Simulation summary

NbFeS<sub>4</sub> (P-6m2) | PBE+D3(BJ) | formation energy: -0.77 eV per atom
HfZrSi2N4O2 (P1) | PBE | electron effective mass: 1.23 electron masses
SnPbCu<sub>2</sub>Te<sub>4</sub> (I-4), +2.4% biaxial strain parallel to (100), zero out-of-plane strain | SevenNet-0 (machine-learned potential) | energy relative to the unstrained cell: 8.291 meV/atom | mean in-plane stress, positive in tension: 1.538 GPa
ordered In<sub>0.5</sub>Ga<sub>0.5</sub>Sb (P3m1), uniaxially strained by -1.5% along [1-100] | PET-OMAD-S (machine-learned potential) | volume: 31.3 Å³ per atom
L10 CuAu (P4/mmm) | PBEsol | elastic constant C13: 162.1 GPa | elastic constant C33: 180.1 GPa | elastic constant C44: 74.72 GPa | Poisson's ratio (Hill average): 0.397 | longitudinal speed of sound in a polycrystal: 3.812 km/s | transverse speed of sound in a polycrystal: 1.575 km/s
Hf<sub>2</sub>ZrN<sub>4</sub> (Pm) | PBE | electron effective mass: 0.79 electron masses
ordered Hf<sub>0.5</sub>Ti<sub>0.5</sub>Si (Cmmm) | PBE | density of states within about 0.2 eV of the Fermi level: 0.524 states/eV per atom
NbBiSr<sub>2</sub>O<sub>6</sub> (Amm2) | r2SCAN | volume: 23.0 Å³ per atom
TiSi<sub>2</sub>O<sub>6</sub> (C222) | PBEsol | formation energy: -2.92 eV per atom
NbZr<sub>2</sub>O<sub>6</sub> (P-3m1) | PET-OMAD-S (machine-learned potential) | volume: 10.6 Å³ per atom
Cs1 In1 O4 V1 (Imm2) | r2SCAN | magnetic moment: 0.00 μB per atom
WNb<sub>2</sub>RuC<sub>4</sub> (Pmm2) | MACE-MPA-0 (machine-learned potential) | shear modulus (Hill average): 115.2 GPa | Young's modulus (Hill average): 308.1 GPa
Ga2BAs3 (Imm2) | PBE | formation energy: -0.13 eV per atom
SrCaHfZrO6 (F-43m) | PBE (remark: doubtful: it includes the strain energy of another functional's geometry) | formation energy: -3.27 eV per atom
sodium trifluoromanganate (Pm-3m) | PBE | magnetic moment: 0.00 μB per atom
Mg4SnGe (P4/mmm) | SevenNet-l3i5 (machine-learned potential) | shear modulus (Hill average): 15.56 GPa | Young's modulus (Hill average): 41.91 GPa | elastic constant C11: 66.71 GPa | elastic constant C12: 32.95 GPa | elastic constant C13: 37.14 GPa | elastic constant C33: 63.17 GPa